DFT results

DFT-LDA predicts that CaCu5-type Ni5Th (biaxial ε∥ = -0.75%, (0001) plane) has a DOS within ~0.2 eV of EF of 1.175 states/eV per atom, a spin polarization near EF of -12.20 % and a largest single-site spin moment (m_max) of 0.150 Bohr magnetons.
r2SCAN+rVV10 predicts that AlLiPI (P6_3mc) (biaxial ε∥ = +2%, (0001) plane) (remark: doubtful) has a DOS within ~0.2 eV of EF of 0.081 states/eV per atom.
LDA (VWN) gives NbTaAsP (Imm2) (biaxial ε∥ = -3.6%, (010) plane) a DOS within ~0.2 eV of EF of 0.158 states/eV per atom and an average Fermi velocity of 3.749 10⁵ m/s.
AM05 gives W3Ta2C2N3 (Pm) a DOS within ~0.2 eV of EF of 0.195 states/eV per atom.
revTPSS predicts that NiPd (R-3m) (biaxial ε∥ = +1.5%, (0001) plane) has a DOS within ~0.2 eV of EF of 1.271 states/eV per atom, an average Fermi velocity of 3.157 10⁵ m/s, a spin polarization near EF of -73.85 % and a largest single-site spin moment (m_max) of 0.818 Bohr magnetons.
vdW-DF-cx gives GaAuSeTe (R3m) (biaxial ε∥ = +0.5%, (0001) plane) a DOS within ~0.2 eV of EF of 0.189 states/eV per atom and an average Fermi velocity of 3.843 10⁵ m/s.
DFT (PBE) predicts that GaTi6Sb (P-6m2) (under 7.5 GPa pressure) has a DOS within ~0.2 eV of EF of 0.979 states/eV per atom.
DFT (PBE) predicts that PtFe5 (P-3m1) has a DOS within ~0.2 eV of EF of 1.000 states/eV per atom, a spin polarization near EF of -59.43 % and a largest single-site spin moment (m_max) of 2.793 Bohr magnetons.
DFT (PBEsol) gives SnNiCu2 (Amm2) (biaxial ε∥ = -2%, (001) plane) a DOS within ~0.2 eV of EF of 0.440 states/eV per atom, an E_strain of 7.470 meV/atom and a half-trace of the in-plane stress tensor (compression negative) of -4.461 GPa.
DFT (PBEsol) predicts that SnAgAs (P4_2/mmc) has a DOS within ~0.2 eV of EF of 0.309 states/eV per atom, a G_VRH of 8.17 GPa, a modulus of elasticity (Hill average) of 23.27 GPa, an elastic constant C11 of 126.1 GPa, an elastic constant C12 of 34.30 GPa and an elastic constant C13 of 35.89 GPa.
PW91 gives Al2Ga2AuCo (R-3m) a DOS within ~0.2 eV of EF of 0.513 states/eV per atom.
PW91 predicts that MnMo (R-3m) (remark: not the ground state) has a DOS within ~0.2 eV of EF of 1.237 states/eV per atom, an average Fermi velocity of 3.892 10⁵ m/s, a spin polarization near EF of 4.23 % and a largest single-site spin moment (m_max) of 1.734 Bohr magnetons.